Computed values

We ran HISS on an O vacancy with added OH near the interface of nitrided SiO2 on the polar faces of 4H-SiC (0.9 Å inside the nitrided a-SiO2 layer from interface 1, the (0001) Si face of 4H-SiC) (remark: one site in one model; a metastable level in HSE06; a lower structure may be missing; the same calculation in HSE06 missed its lab check) and found that its thermodynamic charge-state transition energy (0/-1) measured from the valence band top of 4H-SiC is 3.33 eV.